Calculated properties

TlHGeF₆ [No. 1]; GGA-PBEsol; formation energy per atom: -2.15 eV/atom
Ba₂Mg₃Ga [No. 166]; GGA-PBEsol; formation energy per atom: -0.18 eV/atom
ZrRuAl₂ [No. 216]; LDA; formation energy per atom: -0.52 eV/atom
Ba2YAu5S6 [C2/m]; optB88-vdW (remark: doubtful: it includes the strain energy of another functional's geometry); formation energy per atom: -1.04 eV/atom
Hf3BN [R3m]; MACE-MPA-0 (machine-learned potential); formation energy per atom: -0.92 eV/atom
Zr₂VZn [No. 123]; TM (remark: doubtful: it includes the strain energy of another functional's geometry); formation energy per atom: -0.05 eV/atom
Ge₂BiSbSe₅ [No. 8]; HSE; formation energy per atom: -0.22 eV/atom
Na₃TaO₄ [No. 12]; BLYP; formation energy per atom: -2.43 eV/atom
LaPtNAs [No. 129]; BEEF-vdW; formation energy per atom: -0.73 eV/atom
Ti₆HfNb₂In₃ [No. 65]; r2SCAN+D3(BJ); formation energy per atom: -0.17 eV/atom
PbSiO₃ [No. 221]; RPA@r2SCAN; formation energy per atom: -2.02 eV/atom; vs expt.: PbSiO3 (phase not stated): formation enthalpy -1145.7 kJ/mol (298 K)
CsZnInBr₆ [No. 149]; revTPSS (remark: doubtful: it includes the strain energy of another functional's geometry); formation energy per atom: -1.16 eV/atom